When MgNiO₃ (001) in Pnma (4.9 Å slab) is calculated with HSE06, the electron affinity (EA) is 5.5 eV.

When the neutral point defect Alᵢ in GaAl₆PAs₆ in R3m (42-atom cell, chemical potentials of the pure elements) is calculated with HSE06 (remark: doubtful: it includes the strain energy of another functional's geometry), the ΔE_f is 3.4 eV.

When the point defect Fe(Sn) in Sc₂TiSnN in P4/mmm (12.5% Fe-doped) is calculated with r2SCAN+rVV10 (remark: doubtful), the net μ_spin per cell is 1.838 Bohr magnetons.

We ran SG4 on K2NiF4-type Ca₂SiO₄ (100) (5.3 Å slab) and found that its ionization potential is 3.8 eV.